With SevenNet-0 (machine-learned potential), we obtain for Pd4Se5S3 (R3, no. 146) a heat of formation of -0.2 eV per atom.

With MACE-MPA-0 (machine-learned potential), we obtain for tetragonal barium metaplumbate (I4/mcm, no. 140) a heat of formation of -1.8 eV per atom.

With MACE-MPA-0 (machine-learned potential), we obtain for PbSiO4 (Pmn21, no. 31) a heat of formation of -1.7 eV per atom.

With PET-OMAD-S (machine-learned potential), we obtain for Pd4GeSi (P-6, no. 174) a heat of formation of -0.7 eV per atom.

Calculations on Pb3Sn (C2/m, no. 12) with PET-OMAD-S (machine-learned potential) (remark: doubtful) yield a heat of formation of 0.0 eV per atom.

With DFT (PBE), we obtain for KYS2 (R-3m, no. 166) a heat of formation of -1.9 eV per atom.

Calculations on a sheet of W2MoS5Se (Cm) (1 layer) with DFT-LDA (remark: doubtful: it includes the strain energy of another functional's geometry) yield a heat of formation of -1.0 eV per atom.

Calculations on calcium magnesium silicide (Pnma, no. 62) with PBEsol+D3(BJ) (remark: doubtful: it includes the strain energy of another functional's geometry) yield a heat of formation of -0.5 eV per atom.

As measured, Li2S (Fm-3m) has a formation enthalpy of -441.4 kJ/mol (298.15 K). With rSCAN, we obtain for antifluorite Li2S (Fm-3m) a heat of formation of -1.5 eV per atom.

Calculations on GeSb2Se2Te2 (R-3m) with DFT-LDA (remark: doubtful: it includes the strain energy of another functional's geometry) yield a heat of formation of -0.1 eV per atom.

With DFT (PBE), we obtain for NaLiV2O6 (C2/c) a heat of formation of -2.3 eV per atom.

With DFT (PBE), we obtain for Co3IrC (Pm-3m, no. 221) a heat of formation of 0.3 eV per atom.